According to r2SCAN+U+rVV10, antifluorite Rb2O (Fm-3m) has a net magnetic moment μ of 0.00 μB/atom.
According to r2SCAN, TcF4 (I-42m) has a ΔHf of -2.36 eV per atom.
According to r2SCAN+rVV10, Cu3SeS5 (P2/m) has a density ρ of 4.75 g cm⁻³, an energy relative to the most stable decomposition products of 13 meV/atom, a cohesion energy of 3.58 eV per atom and a density of states at the Fermi energy of 0.42 per eV per atom.
According to HSE06, Mg2HgF6 (C2/m) has an energy relative to the most stable decomposition products of 18 meV/atom.
At the r2SCAN level, Li2ZrN2 (P-3m1) shows an average volume per atom of 10.1 Å3/atom.
At the PBE level, Ta11W3Pt2Se2 (P4mm) (compare: mixture) shows a PBE-optimized volume of 18.27 Å3/atom and a PBE formation energy of -0.319 eV per atom.
At the AFQMC on cohesion (against r2SCAN) level, MgAl2O4 (Cmcm) shows an auxiliary-field quantum Monte Carlo correction to the cohesive energy of -0.02 eV per atom.
According to r2SCAN+D3, MgVO2(OH)2 (P21212) has a net magnetic moment μ of 0.12 μB/atom.